Simulation summary

rock-salt MgS (Fm-3m), neutral O interstitial, 32-atom cell, Mg-rich by revTPSS (remark: doubtful: it includes the strain energy of another functional's geometry) -> E_form -0.59 eV
rhombohedral ordered Ge0.75Si0.25 (R3m, No. 160), neutral Ge self-interstitial, supercell size: 28 atoms, chemical potential limit: Ge-rich by PET-MAD-S 1.6 (machine-learned potential) -> E_form 4.09 eV